crystal  case  theory  remark  TS energy relative to separated reactants [eV]  activation energy from the adsorbed state [eV]
bare W(110)  reaction [C3H7O]* + Hf(NMe2)4 → NMe2* + [C3H7O]Hf(NMe2)3 (Hf(NMe2)4 = tetrakis(dimethylamido)hafnium) at a full inhibitor layer of isopropanol (bound by iPrOH → C3H7O* + ½ H2; 4.0 per nm²), less one molecule per cell,, 1.48 nm² cell  rev-vdW-DF2//r2SCAN+rVV10  not checked against measurements; from a constrained structure, not a true saddle  0.93  1.53